Calculated properties

Calculations on a Si atom (bonded to 4 O at 1.53 to 1.69 Å; 1.5 Å from the defect's centre; 4.0 Å into the amorphous SiO2 from the interface) at an O dangling bond (backed by one Si) (charge -1; 5.5 Å into the amorphous SiO2 from the interface) in a stack of SiO2 on (001) silicon (model 3) with r²SCAN ΔSCF on HSE06 geometries (remark: atoms' shifts narrowly missed their lab check; one small model of the interface; the frozen core made Si's shifts 12% too large in test molecules; includes this model's interface dipole) yield a Si 2p XPS chemical shift from the mean binding energy inside the defect-free silicon of 1.16 eV.
Calculations on Bi on Si's site next to interstitial H in diamond cubic Si (Fd-3m) (charge 0, atom: Si with 1 H at 1.54 Å, 3 Si at 2.33 Å and 1 Bi at 2.90 Å, 1.5 Å from the defect) with HSE06 ΔSCF on r²SCAN geometries (remark: such values missed their lab check; one k-point can split like atoms by about 0.3 eV; the frozen core may make Si's shifts 10 to 20% too large; it gave Si-H's shift the wrong sign) yield a ΔE_B(Si 2p) relative to the perfect crystal of -0.12 eV.